Relaxed structures from a DFT study of these cases:
- a 2-atom Ru cluster on α-cristobalite SiO2(101) with 4.9 Cl per nm²
- a single Ru adatom on α-cristobalite SiO2(101) with 4.9 Cl per nm²
- a 3-atom Ru cluster on α-cristobalite SiO2(101) with 4.9 Cl per nm²
- a 4-atom Ru cluster on α-cristobalite SiO2(101) with 4.9 Cl per nm²
- a 5-atom Ru cluster on α-cristobalite SiO2(101) with 4.9 Cl per nm²
- a 6-atom Ru cluster on α-cristobalite SiO2(101) with 4.9 Cl per nm²

They can include metastable forms and reference structures, such as a clean host or a free molecule. Learned potentials proposed many of the starting structures, and made any amorphous part.

A slab (Cl8H8O56RuSi32, net moment 2 μB), relaxed in r2SCAN+rVV10 with the first 40 atoms held:
105
Lattice="12.8567 0 0 -2.0524 12.6918 0 0 0 27.2" pbc="T T F"
H 7.08 2.814 2
H 3.353 5.987 2
H -0.375 9.16 2
H 8.755 12.333 2
H 1.73 0.184 2.474
H 10.859 3.357 2.474
H 7.132 6.53 2.474
H 3.405 9.703 2.474
O 5.86 1.102 3.332
O 2.133 4.275 3.332
O 11.262 7.448 3.332
O 7.535 10.621 3.332
Si 6.589 2.542 3.355
Si 2.862 5.715 3.355
Si -0.866 8.888 3.355
Si 8.264 12.061 3.355
Si 2.254 0.294 3.843
O 9.267 0.518 3.774
Si 11.383 3.467 3.843
O 5.539 3.691 3.774
Si 7.656 6.64 3.843
O 1.812 6.864 3.774
Si 3.929 9.813 3.843
O 10.941 10.037 3.774
O 0 2.816 3.898
O 9.129 5.989 3.898
O 5.402 9.162 3.898
O 1.675 12.335 3.898
Si 5.232 0.017 4.345
O 2.383 1.84 4.29
Si 1.505 3.19 4.345
O 11.512 5.013 4.29
Si 10.634 6.363 4.345
O 7.785 8.186 4.29
Si 6.907 9.536 4.345
O 4.058 11.359 4.29
O 7.806 2.578 4.414
O 4.078 5.75 4.414
O 0.351 8.923 4.414
O 9.48 12.096 4.414
Si 5.373 4.89 4.85
Si 1.648 8.066 4.842
Si 10.777 11.24 4.846
Si 9.112 1.717 4.855
O 10.403 2.688 4.861
O 6.679 5.844 4.87
O 2.954 9.02 4.869
O -0.77 12.187 4.862
O 5.248 0.647 5.838
O 1.547 3.897 5.785
O 10.656 6.972 5.849
O 6.916 10.149 5.842
O 8.995 1.113 6.345
O 5.156 4.295 6.342
O 1.437 7.473 6.328
O 10.568 10.643 6.326
Si 0.954 3.603 7.246
Si 4.736 0.396 7.344
O 0.276 2.155 7.251
O 9.281 5.381 7.407
Si 10.101 6.77 7.352
O 5.66 8.504 7.444
Si 6.403 9.94 7.358
O 1.952 11.653 7.404
O -0.09 4.767 7.643
O 3.662 1.55 7.746
O 9.129 7.995 7.743
Si 9.622 1.328 7.836
Si 5.774 4.457 7.83
Si 2.06 7.635 7.808
O -0.186 10.148 7.827
Si -1.64 10.871 7.792
O 5.372 11.121 7.751
O 7.236 3.786 7.891
O 3.535 6.981 7.853
O 11.099 0.721 7.983
O -1.427 12.42 8.141
O 9.687 2.913 8.162
O 5.913 6.011 8.24
O 2.203 9.186 8.232
O 2.213 3.729 8.268
Si 8.736 4.189 8.347
Si 1.296 10.513 8.337
O 5.969 0.494 8.378
Si 12.638 1.11 8.444
O 11.32 6.772 8.424
Si 5.021 7.349 8.367
O 7.644 10.024 8.385
Si 3.443 2.81 8.713
O 8.582 0.587 8.828
Si -0.221 5.914 8.768
O 1.079 6.86 8.831
Si 8.952 9.188 8.825
Si 5.231 12.34 8.812
O 4.781 3.682 8.868
O 10.246 10.144 8.857
Cl 8.72 4.777 10.284
Cl 4.963 7.941 10.3
Cl 1.247 11.147 10.264
Ru 0.276 1.893 10.519
Cl 2.8 2.104 10.577
Cl -0.393 5.008 10.588
Cl 8.694 8.445 10.683
Cl 4.964 11.629 10.683
Cl 11.037 1.549 11.179

A slab (Cl8H8O56RuSi32, net moment 2 μB), relaxed in r2SCAN+rVV10 with the first 40 atoms held:
105
Lattice="12.8567 0 0 -2.0524 12.6918 0 0 0 27.2" pbc="T T F"
H 7.08 2.814 2
H 3.353 5.987 2
H -0.375 9.16 2
H 8.755 12.333 2
H 1.73 0.184 2.474
H 10.859 3.357 2.474
H 7.132 6.53 2.474
H 3.405 9.703 2.474
O 5.86 1.102 3.332
O 2.133 4.275 3.332
O 11.262 7.448 3.332
O 7.535 10.621 3.332
Si 6.589 2.542 3.355
Si 2.862 5.715 3.355
Si -0.866 8.888 3.355
Si 8.264 12.061 3.355
Si 2.254 0.294 3.843
O 9.267 0.518 3.774
Si 11.383 3.467 3.843
O 5.539 3.691 3.774
Si 7.656 6.64 3.843
O 1.812 6.864 3.774
Si 3.929 9.813 3.843
O 10.941 10.037 3.774
O 0 2.816 3.898
O 9.129 5.989 3.898
O 5.402 9.162 3.898
O 1.675 12.335 3.898
Si 5.232 0.017 4.345
O 2.383 1.84 4.29
Si 1.505 3.19 4.345
O 11.512 5.013 4.29
Si 10.634 6.363 4.345
O 7.785 8.186 4.29
Si 6.907 9.536 4.345
O 4.058 11.359 4.29
O 7.806 2.578 4.414
O 4.078 5.75 4.414
O 0.351 8.923 4.414
O 9.48 12.096 4.414
Si 9.104 1.72 4.824
Si 5.376 4.894 4.84
Si 1.653 8.064 4.847
Si 10.781 11.239 4.848
O 10.401 2.684 4.864
O 6.681 5.849 4.866
O 2.951 9.024 4.865
O -0.778 12.201 4.865
O 5.26 0.693 5.804
O 1.571 3.862 5.813
O 6.882 10.196 5.836
O 10.616 6.863 5.883
O 8.946 1.059 6.279
O 5.199 4.299 6.33
O 1.493 7.461 6.338
O 10.642 10.627 6.337
Si 4.893 0.422 7.349
O 11.344 0.694 7.432
Si 1.242 3.633 7.372
Si 6.515 10.013 7.412
O 2.126 11.669 7.428
O 0.655 2.147 7.517
Si 10.284 6.743 7.456
O 5.851 8.54 7.524
Si 9.826 1.203 7.621
O 7.467 3.848 7.596
Si 5.975 4.468 7.737
O 3.725 6.992 7.701
O 0 10.128 7.735
O 3.847 1.553 7.844
O 0.152 4.723 7.849
Si 2.242 7.629 7.766
O 9.257 7.922 7.822
Si -1.478 10.78 7.772
O 9.604 5.343 7.897
O 9.887 2.777 8.007
O 5.511 11.119 8.009
O 6.226 0.539 8.229
Si -0.14 0.966 8.242
O 6.11 6.019 8.163
O 2.392 9.184 8.166
O -1.289 12.332 8.177
O 2.572 3.795 8.275
Si 8.89 3.984 8.335
O 11.652 6.921 8.295
Si 5.179 7.33 8.328
O 7.885 10.081 8.275
Si 1.471 10.496 8.306
O 9.105 0.304 8.729
Si 3.75 2.83 8.825
Si -0.003 5.992 8.84
Si 9.092 9.179 8.822
O 5.14 3.653 8.853
O 1.359 6.852 8.872
O 10.458 10.037 8.866
Si 5.467 12.512 8.929
Cl 12.313 1.452 10.169
Cl 1.36 11.06 10.247
Cl 4.99 7.796 10.29
Cl 8.483 3.825 10.371
Ru 7.805 1.407 10.659
Cl 3.338 2.238 10.71
Cl -0.427 5.354 10.709
Cl 8.71 8.514 10.693
Cl 5.163 11.759 10.931

A slab (Cl8H8O56RuSi32, net moment 2 μB), relaxed in r2SCAN+rVV10 with the first 40 atoms held:
105
Lattice="12.8567 0 0 -2.0524 12.6918 0 0 0 27.2" pbc="T T F"
H 7.08 2.814 2
H 3.353 5.987 2
H -0.375 9.16 2
H 8.755 12.333 2
H 1.73 0.184 2.474
H 10.859 3.357 2.474
H 7.132 6.53 2.474
H 3.405 9.703 2.474
O 5.86 1.102 3.332
O 2.133 4.275 3.332
O 11.262 7.448 3.332
O 7.535 10.621 3.332
Si 6.589 2.542 3.355
Si 2.862 5.715 3.355
Si -0.866 8.888 3.355
Si 8.264 12.061 3.355
Si 2.254 0.294 3.843
O 9.267 0.518 3.774
Si 11.383 3.467 3.843
O 5.539 3.691 3.774
Si 7.656 6.64 3.843
O 1.812 6.864 3.774
Si 3.929 9.813 3.843
O 10.941 10.037 3.774
O 0 2.816 3.898
O 9.129 5.989 3.898
O 5.402 9.162 3.898
O 1.675 12.335 3.898
Si 5.232 0.017 4.345
O 2.383 1.84 4.29
Si 1.505 3.19 4.345
O 11.512 5.013 4.29
Si 10.634 6.363 4.345
O 7.785 8.186 4.29
Si 6.907 9.536 4.345
O 4.058 11.359 4.29
O 7.806 2.578 4.414
O 4.078 5.75 4.414
O 0.351 8.923 4.414
O 9.48 12.096 4.414
Si 9.103 1.721 4.846
Si 1.646 8.062 4.849
Si 10.777 11.239 4.842
O 10.413 2.668 4.862
Si 5.385 4.89 4.855
O 6.675 5.861 4.859
O 2.952 9.016 4.868
O -0.774 12.192 4.867
O 5.24 0.627 5.842
O 1.517 3.819 5.838
O 10.679 7.072 5.783
O 6.931 10.142 5.85
O 8.895 1.13 6.329
O 5.266 4.288 6.344
O 1.431 7.467 6.342
O 10.562 10.65 6.328
O 9.406 5.33 7.244
Si 10.08 6.779 7.241
Si 1.007 3.577 7.347
Si 4.724 0.432 7.357
O 0.275 2.143 7.416
O 5.533 8.567 7.407
Si 6.367 9.947 7.35
O 1.918 11.695 7.458
O 9.034 7.945 7.628
O 3.702 1.624 7.738
O -0.063 4.736 7.747
O 5.404 11.181 7.733
O 10.993 0.64 7.836
Si 9.537 1.36 7.797
Si 5.892 4.511 7.834
Si 2.042 7.639 7.832
Si -1.674 10.814 7.809
O 3.5 6.963 7.908
O -0.2 10.16 7.853
O 7.369 3.904 7.983
O 9.748 2.908 8.15
O 5.957 6.098 8.149
O 2.183 9.196 8.227
O -1.533 12.364 8.237
Si 12.474 1.003 8.346
O 11.334 6.909 8.268
Si 5.003 7.369 8.349
O 5.966 0.514 8.382
O 2.241 3.679 8.38
Si 8.907 4.294 8.444
O 7.581 9.938 8.428
Si 1.285 10.529 8.369
Si -0.289 5.995 8.714
Si 3.556 2.834 8.808
O 4.853 3.777 8.831
Si 8.903 9.084 8.76
O 10.199 10.035 8.827
Si 5.22 12.368 8.821
O 8.565 0.632 8.86
O 1.042 6.876 8.871
Cl 12.428 1.638 10.273
Cl 5.008 7.951 10.287
Cl 1.221 11.098 10.309
Ru 9.398 5.09 10.514
Cl 11.922 5.289 10.577
Cl 8.747 8.16 10.574
Cl 3.292 2.103 10.671
Cl 4.953 11.612 10.672
Cl 7.304 4.724 11.176

A slab (Cl8H8O56RuSi32, net moment 2 μB), relaxed in PBEsol with the first 40 atoms held:
105
Lattice="12.8567 0 0 -2.0524 12.6918 0 0 0 27.2" pbc="T T F"
H 7.08 2.814 2
H 3.353 5.987 2
H -0.375 9.16 2
H 8.755 12.333 2
H 1.73 0.184 2.474
H 10.859 3.357 2.474
H 7.132 6.53 2.474
H 3.405 9.703 2.474
O 5.86 1.102 3.332
O 2.133 4.275 3.332
O 11.262 7.448 3.332
O 7.535 10.621 3.332
Si 6.589 2.542 3.355
Si 2.862 5.715 3.355
Si -0.866 8.888 3.355
Si 8.264 12.061 3.355
Si 2.254 0.294 3.843
O 9.267 0.518 3.774
Si 11.383 3.467 3.843
O 5.539 3.691 3.774
Si 7.656 6.64 3.843
O 1.812 6.864 3.774
Si 3.929 9.813 3.843
O 10.941 10.037 3.774
O 0 2.816 3.898
O 9.129 5.989 3.898
O 5.402 9.162 3.898
O 1.675 12.335 3.898
Si 5.232 0.017 4.345
O 2.383 1.84 4.29
Si 1.505 3.19 4.345
O 11.512 5.013 4.29
Si 10.634 6.363 4.345
O 7.785 8.186 4.29
Si 6.907 9.536 4.345
O 4.058 11.359 4.29
O 7.806 2.578 4.414
O 4.078 5.75 4.414
O 0.351 8.923 4.414
O 9.48 12.096 4.414
Si 9.107 1.72 4.834
O 10.408 2.686 4.881
Si 5.379 4.893 4.851
O 6.688 5.85 4.882
Si 1.656 8.063 4.859
O 2.957 9.027 4.881
Si 10.784 11.238 4.86
O -0.772 12.203 4.881
O 5.256 0.684 5.817
O 1.569 3.857 5.825
O 10.607 6.842 5.9
O 6.874 10.188 5.85
O 8.948 1.054 6.298
O 5.197 4.303 6.349
O 1.495 7.466 6.36
O 10.645 10.627 6.357
Si 4.89 0.424 7.372
Si 1.244 3.634 7.393
Si 6.511 10.018 7.438
O 11.361 0.684 7.451
Si 10.276 6.734 7.483
O 2.119 11.67 7.471
Si 9.841 1.204 7.641
O 0.669 2.14 7.554
O 7.465 3.836 7.624
O 5.839 8.546 7.568
O 3.724 6.978 7.745
Si 5.973 4.472 7.765
Si 2.241 7.632 7.799
O 9.243 7.92 7.841
O 0.002 10.11 7.773
Si -1.476 10.777 7.803
O 3.836 1.561 7.861
O 0.141 4.721 7.87
O 9.912 2.782 8.027
O 9.592 5.342 7.962
O 5.505 11.131 8.044
O 6.125 6.025 8.203
O 2.407 9.187 8.217
O -1.27 12.328 8.225
O 6.224 0.56 8.261
Si -0.133 0.962 8.289
O 2.573 3.816 8.304
O 11.646 6.927 8.328
O 7.886 10.093 8.303
Si 8.885 3.966 8.381
Si 5.177 7.33 8.382
Si 1.468 10.495 8.361
O 9.134 0.297 8.764
Si 3.746 2.835 8.856
O 5.141 3.661 8.894
Si -0.008 5.989 8.875
O 1.355 6.857 8.914
Si 9.088 9.175 8.855
O 10.46 10.034 8.906
Si 5.476 12.536 8.957
Cl 12.315 1.441 10.216
Cl 1.354 11.045 10.307
Cl 8.477 3.739 10.421
Cl 5.001 7.774 10.352
Ru 7.861 1.412 10.681
Cl 3.33 2.246 10.745
Cl 8.704 8.524 10.734
Cl -0.422 5.356 10.751
Cl 5.202 11.836 10.995

A slab (Cl8H8O56RuSi32, net moment 2 μB), relaxed in rev-vdW-DF2 with the first 40 atoms held:
105
Lattice="12.8567 0 0 -2.0524 12.6918 0 0 0 27.2" pbc="T T F"
H 7.08 2.814 2
H 3.353 5.987 2
H -0.375 9.16 2
H 8.755 12.333 2
H 1.73 0.184 2.474
H 10.859 3.357 2.474
H 7.132 6.53 2.474
H 3.405 9.703 2.474
O 5.86 1.102 3.332
O 2.133 4.275 3.332
O 11.262 7.448 3.332
O 7.535 10.621 3.332
Si 6.589 2.542 3.355
Si 2.862 5.715 3.355
Si -0.866 8.888 3.355
Si 8.264 12.061 3.355
Si 2.254 0.294 3.843
O 9.267 0.518 3.774
Si 11.383 3.467 3.843
O 5.539 3.691 3.774
Si 7.656 6.64 3.843
O 1.812 6.864 3.774
Si 3.929 9.813 3.843
O 10.941 10.037 3.774
O 0 2.816 3.898
O 9.129 5.989 3.898
O 5.402 9.162 3.898
O 1.675 12.335 3.898
Si 5.232 0.017 4.345
O 2.383 1.84 4.29
Si 1.505 3.19 4.345
O 11.512 5.013 4.29
Si 10.634 6.363 4.345
O 7.785 8.186 4.29
Si 6.907 9.536 4.345
O 4.058 11.359 4.29
O 7.806 2.578 4.414
O 4.078 5.75 4.414
O 0.351 8.923 4.414
O 9.48 12.096 4.414
Si 9.105 1.717 4.841
O 10.409 2.686 4.89
Si 5.377 4.89 4.857
O 6.689 5.849 4.891
Si 1.654 8.06 4.865
O 2.958 9.026 4.891
Si 10.782 11.235 4.866
O -0.77 12.202 4.891
O 5.26 0.697 5.816
O 1.571 3.871 5.823
O 6.877 10.201 5.849
O 10.614 6.863 5.896
O 8.939 1.041 6.301
O 5.189 4.284 6.352
O 1.486 7.445 6.361
O 10.638 10.606 6.358
Si 4.876 0.426 7.367
Si 1.224 3.638 7.388
Si 6.494 10.017 7.434
O 2.114 11.66 7.446
O 11.353 0.646 7.461
O 0.647 2.137 7.526
Si 10.264 6.744 7.476
O 5.833 8.532 7.544
Si 9.833 1.179 7.648
O 7.465 3.797 7.624
O 3.726 6.942 7.737
Si 5.975 4.448 7.766
Si 2.245 7.609 7.798
O 9.217 7.923 7.832
O 0.006 10.078 7.771
Si -1.472 10.757 7.802
O 3.808 1.556 7.855
O 0.113 4.724 7.861
O 9.588 5.335 7.93
O 9.918 2.763 8.038
O 5.47 11.122 8.034
O 6.144 6.007 8.194
O 2.427 9.17 8.201
O -1.25 12.316 8.205
O 6.202 0.567 8.275
Si -0.126 0.945 8.277
O 2.546 3.814 8.32
O 11.628 6.94 8.339
O 7.861 10.098 8.321
Si 1.48 10.477 8.345
Si 8.893 3.957 8.372
Si 5.184 7.31 8.367
O 9.106 0.288 8.773
Si 3.725 2.829 8.862
O 5.128 3.65 8.899
Si -0.027 5.989 8.878
O 1.348 6.847 8.92
Si 9.07 9.175 8.86
O 10.45 10.03 8.911
Si 5.447 12.518 8.974
Cl 12.337 1.427 10.217
Cl 4.998 7.769 10.343
Cl 1.372 11.04 10.298
Cl 8.48 3.767 10.425
Ru 7.811 1.369 10.743
Cl 8.697 8.494 10.739
Cl 3.314 2.221 10.756
Cl -0.452 5.334 10.754
Cl 5.161 11.739 11.003

A slab (Cl8H8O56Ru2Si32, net moment 4 μB), relaxed in r2SCAN+rVV10 with the first 40 atoms held:
106
Lattice="12.8567 0 0 -2.0524 12.6918 0 0 0 27.2" pbc="T T F"
H 7.08 2.814 2
H 3.353 5.987 2
H -0.375 9.16 2
H 8.755 12.333 2
H 1.73 0.184 2.474
H 10.859 3.357 2.474
H 7.132 6.53 2.474
H 3.405 9.703 2.474
O 5.86 1.102 3.332
O 2.133 4.275 3.332
O 11.262 7.448 3.332
O 7.535 10.621 3.332
Si 6.589 2.542 3.355
Si 2.862 5.715 3.355
Si -0.866 8.888 3.355
Si 8.264 12.061 3.355
Si 2.254 0.294 3.843
O 9.267 0.518 3.774
Si 11.383 3.467 3.843
O 5.539 3.691 3.774
Si 7.656 6.64 3.843
O 1.812 6.864 3.774
Si 3.929 9.813 3.843
O 10.941 10.037 3.774
O 0 2.816 3.898
O 9.129 5.989 3.898
O 5.402 9.162 3.898
O 1.675 12.335 3.898
Si 5.232 0.017 4.345
O 2.383 1.84 4.29
Si 1.505 3.19 4.345
O 11.512 5.013 4.29
Si 10.634 6.363 4.345
O 7.785 8.186 4.29
Si 6.907 9.536 4.345
O 4.058 11.359 4.29
O 7.806 2.578 4.414
O 4.078 5.75 4.414
O 0.351 8.923 4.414
O 9.48 12.096 4.414
Si 9.106 1.721 4.839
Si 5.376 4.892 4.842
Si 1.648 8.064 4.842
Si 10.778 11.237 4.845
O 10.408 2.676 4.865
O 6.679 5.847 4.865
O 2.952 9.02 4.865
O -0.775 12.192 4.864
O 5.268 0.639 5.841
O 1.535 3.816 5.837
O 10.661 6.987 5.835
O 6.932 10.165 5.835
O 8.92 1.113 6.318
O 5.175 4.286 6.322
O 1.449 7.454 6.319
O 10.578 10.638 6.328
Si 4.745 0.359 7.341
Si 1.043 3.539 7.349
Si 6.452 9.873 7.347
O 0.327 2.091 7.377
O 9.441 5.287 7.399
Si 10.168 6.728 7.35
O 5.725 8.433 7.368
O 1.968 11.61 7.351
O 11.052 0.625 7.813
Si 9.579 1.281 7.783
O 3.708 1.509 7.785
O 7.32 3.773 7.783
Si 5.844 4.429 7.785
O -0.007 4.677 7.803
O 3.593 6.939 7.783
Si 2.118 7.598 7.782
O 9.12 7.872 7.782
O -0.14 10.106 7.794
Si -1.615 10.767 7.796
O 5.385 11.005 7.801
O 9.721 2.828 8.204
O 5.989 5.979 8.211
O 2.268 9.154 8.192
O -1.452 12.325 8.209
Si 12.543 0.95 8.323
Si 8.796 4.142 8.328
Si 5.075 7.301 8.312
Si 1.346 10.468 8.302
O 5.976 0.393 8.391
O 2.293 3.603 8.372
O 11.43 6.789 8.357
O 7.695 9.948 8.366
O 8.584 0.511 8.794
Si 3.574 2.737 8.832
O 4.899 3.65 8.83
Si -0.156 5.918 8.833
O 1.173 6.829 8.832
O 10.311 9.981 8.839
Si 5.236 12.255 8.803
Si 8.972 9.085 8.852
Cl -0.265 1.712 10.242
Cl 4.999 7.947 10.226
Cl 1.308 11.104 10.224
Cl 8.705 4.732 10.255
Cl 3.32 2.062 10.714
Cl -0.442 5.266 10.717
Cl 8.697 8.356 10.706
Cl 5.05 11.629 10.742
Ru 7.697 12.232 11.21
Ru 9.838 12.388 11.315

A slab (Cl8H8O56Ru2Si32, net moment 4 μB), relaxed in r2SCAN+rVV10 with the first 40 atoms held:
106
Lattice="12.8567 0 0 -2.0524 12.6918 0 0 0 27.2" pbc="T T F"
H 7.08 2.814 2
H 3.353 5.987 2
H -0.375 9.16 2
H 8.755 12.333 2
H 1.73 0.184 2.474
H 10.859 3.357 2.474
H 7.132 6.53 2.474
H 3.405 9.703 2.474
O 5.86 1.102 3.332
O 2.133 4.275 3.332
O 11.262 7.448 3.332
O 7.535 10.621 3.332
Si 6.589 2.542 3.355
Si 2.862 5.715 3.355
Si -0.866 8.888 3.355
Si 8.264 12.061 3.355
Si 2.254 0.294 3.843
O 9.267 0.518 3.774
Si 11.383 3.467 3.843
O 5.539 3.691 3.774
Si 7.656 6.64 3.843
O 1.812 6.864 3.774
Si 3.929 9.813 3.843
O 10.941 10.037 3.774
O 0 2.816 3.898
O 9.129 5.989 3.898
O 5.402 9.162 3.898
O 1.675 12.335 3.898
Si 5.232 0.017 4.345
O 2.383 1.84 4.29
Si 1.505 3.19 4.345
O 11.512 5.013 4.29
Si 10.634 6.363 4.345
O 7.785 8.186 4.29
Si 6.907 9.536 4.345
O 4.058 11.359 4.29
O 7.806 2.578 4.414
O 4.078 5.75 4.414
O 0.351 8.923 4.414
O 9.48 12.096 4.414
Si 9.106 1.721 4.839
Si 5.376 4.892 4.843
Si 1.648 8.064 4.842
Si 10.778 11.238 4.845
O 10.408 2.676 4.865
O 6.68 5.847 4.865
O 2.952 9.021 4.866
O -0.774 12.193 4.865
O 5.268 0.641 5.84
O 1.534 3.813 5.839
O 10.662 6.988 5.835
O 6.931 10.166 5.836
O 8.92 1.114 6.319
O 5.176 4.285 6.322
O 1.45 7.452 6.319
O 10.578 10.638 6.327
Si 4.746 0.36 7.34
Si 10.168 6.73 7.35
Si 6.451 9.874 7.348
O 1.968 11.612 7.348
O 0.326 2.092 7.384
Si 1.043 3.539 7.351
O 9.444 5.288 7.395
O 5.724 8.435 7.365
O 11.052 0.627 7.811
Si 9.578 1.281 7.785
O 3.709 1.51 7.784
O 7.321 3.774 7.783
Si 5.845 4.429 7.786
O -0.005 4.68 7.801
O 3.593 6.942 7.785
Si 2.118 7.599 7.783
O 9.122 7.874 7.782
O -0.138 10.106 7.79
Si -1.613 10.766 7.795
O 5.387 11.008 7.805
O 9.723 2.83 8.202
O 5.987 5.98 8.211
O 2.268 9.156 8.19
O -1.45 12.324 8.208
Si 12.543 0.947 8.326
Si 8.799 4.144 8.325
Si 5.076 7.303 8.313
Si 1.346 10.471 8.301
O 5.979 0.394 8.387
O 2.294 3.604 8.371
O 11.431 6.79 8.354
O 7.695 9.946 8.366
O 8.583 0.516 8.798
Si 3.574 2.736 8.833
O 4.9 3.648 8.828
Si -0.157 5.919 8.834
O 1.173 6.83 8.832
O 10.314 9.977 8.835
Si 5.237 12.257 8.808
Si 8.973 9.086 8.854
Cl -0.269 1.715 10.245
Cl 5.001 7.948 10.227
Cl 1.306 11.107 10.221
Cl 8.711 4.734 10.252
Cl 3.321 2.061 10.715
Cl -0.443 5.267 10.718
Cl 8.7 8.351 10.704
Cl 5.047 11.636 10.749
Ru 7.678 12.285 11.241
Ru 9.822 12.388 11.312

A slab (Cl8H8O56Ru2Si32, net moment 6 μB), relaxed in r2SCAN+rVV10 with the first 40 atoms held:
106
Lattice="12.8567 0 0 -2.0524 12.6918 0 0 0 27.2" pbc="T T F"
H 7.08 2.814 2
H 3.353 5.987 2
H -0.375 9.16 2
H 8.755 12.333 2
H 1.73 0.184 2.474
H 10.859 3.357 2.474
H 7.132 6.53 2.474
H 3.405 9.703 2.474
O 5.86 1.102 3.332
O 2.133 4.275 3.332
O 11.262 7.448 3.332
O 7.535 10.621 3.332
Si 6.589 2.542 3.355
Si 2.862 5.715 3.355
Si -0.866 8.888 3.355
Si 8.264 12.061 3.355
Si 2.254 0.294 3.843
O 9.267 0.518 3.774
Si 11.383 3.467 3.843
O 5.539 3.691 3.774
Si 7.656 6.64 3.843
O 1.812 6.864 3.774
Si 3.929 9.813 3.843
O 10.941 10.037 3.774
O 0 2.816 3.898
O 9.129 5.989 3.898
O 5.402 9.162 3.898
O 1.675 12.335 3.898
Si 5.232 0.017 4.345
O 2.383 1.84 4.29
Si 1.505 3.19 4.345
O 11.512 5.013 4.29
Si 10.634 6.363 4.345
O 7.785 8.186 4.29
Si 6.907 9.536 4.345
O 4.058 11.359 4.29
O 7.806 2.578 4.414
O 4.078 5.75 4.414
O 0.351 8.923 4.414
O 9.48 12.096 4.414
Si 9.103 1.718 4.84
Si 5.379 4.89 4.844
Si 1.648 8.066 4.841
Si 10.777 11.237 4.844
O 10.406 2.673 4.866
O 6.679 5.85 4.863
O 2.953 9.02 4.865
O -0.775 12.192 4.866
O 5.251 0.643 5.837
O 1.531 3.813 5.839
O 10.671 6.991 5.836
O 6.951 10.185 5.829
O 8.898 1.098 6.314
O 5.211 4.26 6.317
O 1.435 7.466 6.321
O 10.575 10.633 6.325
Si 1.013 3.566 7.347
Si 10.159 6.74 7.344
O 5.636 8.516 7.307
Si 6.412 9.929 7.328
Si 4.745 0.401 7.35
O 0.27 2.134 7.385
O 9.406 5.314 7.376
O 1.943 11.664 7.4
O 11.026 0.596 7.805
Si 9.56 1.272 7.776
O 3.709 1.563 7.779
Si 5.845 4.479 7.791
O -0.018 4.734 7.768
O 3.554 6.966 7.807
Si 2.086 7.637 7.79
O 9.117 7.899 7.761
O -0.167 10.131 7.83
Si -1.637 10.8 7.798
O 5.398 11.104 7.764
O 7.313 3.811 7.884
O 9.733 2.836 8.135
O 5.981 6.06 8.077
O 2.245 9.195 8.183
O -1.476 12.357 8.192
Si 12.508 0.978 8.321
Si 8.825 4.15 8.322
Si 5.051 7.355 8.258
Si 1.322 10.507 8.332
O 5.991 0.469 8.373
O 2.248 3.622 8.387
O 11.387 6.792 8.389
O 7.636 9.939 8.384
O 8.594 0.552 8.842
Si 3.554 2.787 8.824
O 4.857 3.731 8.818
Si -0.172 5.94 8.838
O 1.128 6.888 8.84
Si 8.942 9.104 8.822
O 10.242 10.054 8.842
Si 5.23 12.308 8.833
Cl 12.452 1.586 10.247
Cl 5.046 8.031 10.173
Cl 8.922 4.704 10.28
Cl 1.274 11.106 10.262
Cl 3.352 2.117 10.724
Cl -0.399 5.241 10.712
Cl 8.697 8.385 10.71
Cl 4.966 11.616 10.704
Ru 6.895 6.097 11.372
Ru 5.412 4.402 11.657

A slab (Cl8H8O56Ru2Si32, net moment 4 μB), relaxed in r2SCAN+rVV10 with the first 40 atoms held:
106
Lattice="12.8567 0 0 -2.0524 12.6918 0 0 0 27.2" pbc="T T F"
H 7.08 2.814 2
H 3.353 5.987 2
H -0.375 9.16 2
H 8.755 12.333 2
H 1.73 0.184 2.474
H 10.859 3.357 2.474
H 7.132 6.53 2.474
H 3.405 9.703 2.474
O 5.86 1.102 3.332
O 2.133 4.275 3.332
O 11.262 7.448 3.332
O 7.535 10.621 3.332
Si 6.589 2.542 3.355
Si 2.862 5.715 3.355
Si -0.866 8.888 3.355
Si 8.264 12.061 3.355
Si 2.254 0.294 3.843
O 9.267 0.518 3.774
Si 11.383 3.467 3.843
O 5.539 3.691 3.774
Si 7.656 6.64 3.843
O 1.812 6.864 3.774
Si 3.929 9.813 3.843
O 10.941 10.037 3.774
O 0 2.816 3.898
O 9.129 5.989 3.898
O 5.402 9.162 3.898
O 1.675 12.335 3.898
Si 5.232 0.017 4.345
O 2.383 1.84 4.29
Si 1.505 3.19 4.345
O 11.512 5.013 4.29
Si 10.634 6.363 4.345
O 7.785 8.186 4.29
Si 6.907 9.536 4.345
O 4.058 11.359 4.29
O 7.806 2.578 4.414
O 4.078 5.75 4.414
O 0.351 8.923 4.414
O 9.48 12.096 4.414
Si 9.099 1.717 4.842
Si 5.377 4.893 4.847
Si 1.65 8.065 4.842
Si 10.78 11.238 4.847
O 10.408 2.67 4.869
O 6.682 5.847 4.867
O 2.954 9.019 4.867
O -0.776 12.198 4.866
O 5.266 0.662 5.825
O 1.523 3.805 5.841
O 10.66 6.991 5.837
O 6.976 10.173 5.82
O 8.866 1.117 6.323
O 5.178 4.324 6.343
O 1.449 7.46 6.324
O 10.615 10.642 6.338
Si 6.424 9.97 7.32
Si 4.795 0.437 7.352
Si 1.038 3.606 7.365
O 9.448 5.327 7.439
Si 10.166 6.771 7.357
O 5.685 8.528 7.375
O 1.962 11.709 7.405
O 0.28 2.186 7.49
O 5.396 11.157 7.645
O 11.024 0.63 7.751
Si 9.546 1.284 7.771
O 3.758 1.612 7.757
O 7.309 3.843 7.82
Si 5.836 4.503 7.811
O 0.017 4.791 7.76
O 3.582 6.987 7.82
Si 2.111 7.655 7.785
O 9.124 7.932 7.769
Si -1.615 10.827 7.819
O -0.134 10.184 7.899
O 2.282 9.22 8.142
O 9.694 2.836 8.187
O 5.984 6.063 8.22
O -1.482 12.39 8.209
Si 12.483 0.994 8.342
Si 8.798 4.168 8.347
Si 5.066 7.382 8.311
Si 1.379 10.538 8.333
O 6.038 0.489 8.367
O 2.299 3.683 8.367
O 11.42 6.859 8.373
O 7.667 10.01 8.354
Si 3.578 2.809 8.826
Si -0.155 5.993 8.831
Si 8.945 9.149 8.825
O 8.63 0.503 8.868
O 4.885 3.752 8.872
O 1.156 6.931 8.86
O 10.265 10.076 8.853
Si 5.178 12.19 8.92
Cl 4.992 8.055 10.24
Cl 12.266 1.499 10.299
Cl 8.749 4.718 10.291
Cl 1.469 11.089 10.289
Cl 3.261 2.086 10.683
Cl -0.428 5.263 10.69
Cl 8.655 8.444 10.692
Ru 7.12 12.635 10.909
Ru 5.288 11.367 11.005
Cl 7.862 12.202 12.959
